Calculations on Ba$_4$Hf$_2$C$_2$O$_7$ (Pmma) with r2SCAN meta-GGA yield an E$_{form}$ of -2.80 eV per atom.
Calculations on LaAlSi2S6 (R3) with r2SCAN meta-GGA yield an E$_{form}$ of -1.16 eV per atom.
With r2SCAN+rVV10, we obtain for Pb3Zr2TiO12 (P2/c) an E$_{form}$ of -2.32 eV per atom.
Calculations on LiTa$_4$Se$_8$ (P6$_3$/mmc) with r2SCAN+rVV10 yield an E$_{form}$ of -1.03 eV per atom.
With HSE06+D3, we obtain for Bi3InS6 (R3m) an E$_{form}$ of -0.46 eV per atom.
Calculations on LaTiO2N (I212121) with r2SCAN meta-GGA yield an E$_{form}$ of -2.99 eV per atom.
With r2SCAN+rVV10, we obtain for TaNi$_2$SbTe$_2$ (P2$_1$/m) an E$_{form}$ of -0.26 eV per atom.
Calculations on KY$_2$Bi$_{20}$Cu$_{12}$O$_{24}$Se$_{10}$ (P4mm) with r2SCAN+rVV10 yield an E$_{form}$ of -1.06 eV per atom.